First-principles data

cleavage of AlCl3* into AlCl2* and Cl* on the (110) face of Al/Ni-terminated NiAl predosed with 2.4 acac per square nanometre, 1.64 nm² cell, acac: acetylacetonate | optB88-vdW//rev-vdW-DF2 (remark: the same calculation in rev-vdW-DF2 missed its lab check on clean surfaces' barriers; the saddle has no imaginary mode on a rigid slab) | activation energy (Ea) relative to the adsorbed reactant state: 0.25 eV | apparent activation energy relative to the gas-phase reactant: -1.64 eV
the reaction Ru(dmbd)* → Ru(CH3C(CH)C(CH2)CH3)* + H* on Al/Ru-terminated RuAl(110), dmbd: 2,3-dimethylbutadiene | r2SCAN+rVV10//rev-vdW-DF2 (remark: the same calculation in rev-vdW-DF2 missed its lab check; the barrier may be too low, as DFT didn't follow the whole path; the slab's lower magnetic state isn't used) | activation energy (Ea) relative to the adsorbed reactant state: 0.69 eV
Co(CO)4* → Co(CO)3* + CO* on CO-precovered (3.4 nm⁻²) Co/Si-terminated CoSi(100), periodic surface cell of 1.17 square nanometres | RPBE//rev-vdW-DF2 (remark: it may split as it lands; only an estimate, as no saddle converged; the top lies below the separated reactants or products) | activation energy (Ea) relative to the adsorbed reactant state: -0.10 eV
the reaction Si3H8* → SiH3SiH2SiH2* + H* on Si-terminated PtSi(011) (axes b < a < c) precovered with 5.1 F per nm², 1.58 nm² cell | r2SCAN+rVV10//rev-vdW-DF2 (remark: the same calculation in rev-vdW-DF2 missed its lab check on clean surfaces' barriers; it may split as it lands) | activation energy (Ea) relative to the adsorbed reactant state: 0.40 eV
SiFCH3_ad → CH3_ad + SiF_ad on ZrSi2(021) (Si-term., c < a < b) | RPBE//rev-vdW-DF2 | activation energy (Ea) relative to the adsorbed reactant state: 1.47 eV
NH3(ads) → NH2(ads) + H(ads) on TaSi2(10-12) (Si termination, N precoverage 7.9 nm⁻²), periodic surface cell of 1.53 square nanometres | rev-vdW-DF2 (remark: this method missed its lab check on clean surfaces' barriers; the surface itself rearranges; the barrier may be too high, as the path starts above the reactants' lowest state; the layer rearranges into a higher form than its reference, and a lower one may exist; the search may have missed a lower arrangement of the layer; may include a further rebuilding of the surface) | activation energy (Ea) relative to the adsorbed reactant state: 1.34 eV | reverse Ea relative to isolated adsorbed products: 2.36 eV
Hf(NH2)Br2* → Hf(NH2)Br* + Br* on Hf/N-terminated HfN(100) | rev-vdW-DF2 (remark: this method missed its lab check) | activation energy (Ea) relative to the adsorbed reactant state: 0.19 eV
CH3OH* → CH2OH* + H* on Cp-precovered Ru(0001) (1.3 Cp/nm²), periodic surface cell of 1.59 square nanometres | RPBE//rev-vdW-DF2 | activation energy (Ea) relative to the adsorbed reactant state: 0.92 eV | reverse Ea relative to isolated adsorbed products: 0.88 eV
Al(CH3)3* → Al(CH3)2* + CH3* on Al-terminated Al3Ti(110) with 3.6 CH3CH(CH3)O nm⁻² preadsorbed, periodic surface cell of 1.4 square nanometres | rev-vdW-DF2 (remark: this method missed its lab check on clean surfaces' barriers; an adsorbed state may be short-lived; the saddle has no imaginary mode on a rigid slab; the layer rearranges into a higher form than its reference, and a lower one may exist) | activation energy (Ea) relative to the adsorbed reactant state: 0.63 eV
Ir(CH2CHCH2)3* → Ir(CH2CHCH2)2(CH2CCH2)* + H* on Ir(111) precovered with 3.7 NH/nm², periodic surface cell of 1.61 square nanometres | RPBE//rev-vdW-DF2 (remark: the layer rearranges into a lower form than its reference; counts from the reactant's rearranged layer; the top may be too high, as its layer is in a higher form than the reactant's; the search may have missed a lower arrangement of the layer; the barrier may be too low, as DFT didn't follow the whole path; the reactant is unbound in this method, so this means little) | activation energy (Ea) relative to the adsorbed reactant state: 0.77 eV
reaction SiH3CH3* → SiH2CH3* + H* on Si-terminated CoSi2(111) precovered with 2.7 Me-amd per nm², 1.49 nm² cell, Me-amd: N,N'-dimethylacetamidinate | RPBE//rev-vdW-DF2 (remark: the layer rearranges into a lower form than its reference; the layer has a lower arrangement that the search missed; counts from the reactant's rearranged layer; the top may be too high, as its layer is in a higher form than the reactant's; the reactant is unbound in this method, so this means little) | activation energy (Ea) relative to the adsorbed reactant state: 1.58 eV
the reaction SiH3Cl* → SiH3* + Cl* on Ru/Si-terminated CsCl-type RuSi(110) precovered with 13.4 O per nm², 0.97 nm² cell | RPBE//rev-vdW-DF2 (remark: the surface itself rearranges; the layer rearranges into a lower form than its reference; it may split as it lands; the layer has a lower arrangement that the search missed; the barrier may be too high, as the path starts above the reactants' lowest state; counts from the reactant's rearranged layer; the top may be too high, as its layer is in a higher form than the reactant's; may include a further rebuilding of the surface; the reactant is unbound in this method, so this means little) | activation energy (Ea) relative to the adsorbed reactant state: 3.09 eV
reaction SiH2Cl2* → SiH2Cl* + Cl* on Ni-terminated δ-Ni2Si(100) (axes b < a < c) precovered with 5.7 CO per nm², periodic surface cell of 1.05 square nanometres | r2SCAN+rVV10//rev-vdW-DF2 (remark: the same calculation in rev-vdW-DF2 missed its lab check on clean surfaces' barriers; the layer rearranges into a higher form than its reference, and a lower one may exist; an adsorbed state may be short-lived; the barrier may be too high, as the path starts above the reactants' lowest state; the saddle has no imaginary mode on a rigid slab; the barrier may be too low, as DFT didn't follow the whole path) | activation energy (Ea) relative to the adsorbed reactant state: 1.09 eV
CH4_ads → CH3_ads + H_ads on aluminum-terminated Ni2Al3(10-11) | rev-vdW-DF2 (remark: this method missed its lab check) | activation energy (Ea) relative to the adsorbed reactant state: 1.09 eV | apparent activation energy relative to the gas-phase reactant: 0.95 eV
dissociation of adsorbed SiF into adsorbed F and Si on Rh(100) | optB88-vdW//rev-vdW-DF2 (remark: the same calculation in rev-vdW-DF2 missed its lab check) | activation energy (Ea) relative to the adsorbed reactant state: 2.09 eV
reaction NiCp2* → Ni(Cp)* + (Cp)* on Ni/Si-terminated NiSi(111) precovered with 7.8 Ni per nm², periodic surface cell of 1.54 square nanometres | RPBE//rev-vdW-DF2 (remark: an adsorbate's ring lies on the surface, and has nearly left its metal; the top lies below the separated reactants or products) | activation energy (Ea) relative to the adsorbed reactant state: -0.01 eV
the reaction Si3H8* → SiH3SiH2* + SiH3* on Si-terminated Mo3Si(110) precovered with 3.0 CO per nm², 1.35 nm² cell | RPBE//rev-vdW-DF2 (remark: it may split as it lands) | activation energy (Ea) relative to the adsorbed reactant state: 0.39 eV
surface reaction TiCl* → Ti* + Cl* on the Si/Ti-terminated Ti5Si3(0001) surface | RPBE//rev-vdW-DF2 | activation energy (Ea) relative to the adsorbed reactant state: 0.54 eV
reaction Ti(cyclo[CCHCHCHCH])(CH3)2(Cp)* → Ti(CH3)2(Cp)* + cyclo[CCHCHCHCH]* on Si-terminated TiSi(210) (axes b < c < a) | RPBE//rev-vdW-DF2 (remark: an adsorbate's ring lies on the surface, and has nearly left its metal) | activation energy (Ea) relative to the adsorbed reactant state: 1.11 eV
the reaction BH3* → BH2* + H* on Pt(111) | rev-vdW-DF2 (remark: this method missed its lab check; the saddle is mainly another motion than the bond's breaking; further bonds break past the saddle) | activation energy (Ea) relative to the adsorbed reactant state: 0.01 eV | apparent activation energy relative to the gas-phase reactant: -2.37 eV
SiH3N(CH3)2* → SiH2N(CH3)2* + H* on tetragonal MoSi2(112), Si-terminated, 1.8 C6H6 nm⁻² precoverage, periodic surface cell of 1.65 square nanometres | rev-vdW-DF2 (remark: this method missed its lab check on clean surfaces' barriers; an adsorbed state may be short-lived; the barrier may be too high, as the path starts above the reactants' lowest state) | activation energy (Ea) relative to the adsorbed reactant state: 0.68 eV
reaction AlH3(N(CH3)3)* → AlH2(N(CH3)3)* + H* on Al-terminated Al3Ta(110) precovered with 7.2 CH3 per nm², periodic surface cell of 1.4 square nanometres | r2SCAN+rVV10//rev-vdW-DF2 (remark: the same calculation in rev-vdW-DF2 missed its lab check on clean surfaces' barriers; an adsorbed state may be short-lived; the layer has a lower arrangement that the search missed; only an estimate, as no saddle converged) | activation energy (Ea) relative to the adsorbed reactant state: 0.10 eV
reaction MoHCp(CO)3* → MoH(CO)3* + (Cp)* on Mo(110) precovered with 9.1 NH per nm², periodic surface cell of 1.75 square nanometres | RPBE//rev-vdW-DF2 (remark: an adsorbed state may be short-lived; it may split as it lands; the layer has a lower arrangement that the search missed; the barrier may be far too high, as the path may not begin at the reactant's lowest pose; only an estimate, as no saddle converged) | activation energy (Ea) relative to the adsorbed reactant state: 2.92 eV
AlH3Cl* dissociating to AlH2Cl* + H* on Al/Cu-terminated η2-CuAl(001) (b < c < a) | RPBE//rev-vdW-DF2 | activation energy (Ea) relative to the adsorbed reactant state: 0.63 eV